DFT results

DFT-PBE predicts that tetragonal CaZn2Ge2 in I4/mmm, #139 has a ΔE_f of -0.32 eV atom⁻¹.
rev-vdW-DF2 gives CsSr3PtI5 in Pmmm a ΔE_f of -1.34 eV atom⁻¹.
HSEsol predicts that trigonal BaGa2GeSe6 in P3, #143 (spin polarisation off) has a ΔE_f of -0.96 eV atom⁻¹.
DFT-PBE predicts that Rb3Cu8Se6 in C2/m has a ΔE_f of -0.45 eV atom⁻¹.
DFT (r2SCAN) gives hexagonal SnS in P6_3mc, #186 a ΔE_f of -0.37 eV atom⁻¹. Experiment gives SnS (Pnma) a formation enthalpy of -100 kJ/mol (298 K).
DFT-PBE gives Tl3CdCl5 in I4/mcm a ΔE_f of -1.07 eV atom⁻¹.
DFT (r2SCAN) gives tetragonal Na4SrSI4 in I4/mmm, #139 a ΔE_f of -1.63 eV atom⁻¹.
r2SCAN+rVV10 predicts that Mn4Ni4Be2P in P4/nmm has a ΔE_f of -0.37 eV atom⁻¹.
DFT (r2SCAN) gives monoclinic KLiYF5 in P2_1/c, #14 a ΔE_f of -3.81 eV atom⁻¹.
r2SCAN+rVV10 gives tetragonal Ba2BiO3I in P4/nmm, #129 a ΔE_f of -2.22 eV atom⁻¹.
DFT-PBE predicts that orthorhombic Ca2Pt in Pnnm, #58 has a ΔE_f of -0.69 eV atom⁻¹.
DFT (r2SCAN) gives MoMn2Al2Si4 in C222 a ΔE_f of -0.25 eV atom⁻¹.